First-principles data

HSE06@PBE run on ordered Si0.5Ge0.5O2 in #20 finished: calculated bandgap energy = 6.32 eV
GGA-PBE run on ordered Ta0.5Nb0.5N in #44, (1 0 0) face, 7.2 Å film finished: E_vac − EF = 4.73 eV
PBE+D3 run on Cd2SbPS6 in #8, 2D form, 1 layer finished: cleavage energy Ecl = 0.30 J/m2
GGA-PBEsol run on NiP2O6 in #162, (11-20) face, 6.7 Å film (remark: not the ground state) finished: surface energy σ = 1.36 J/m2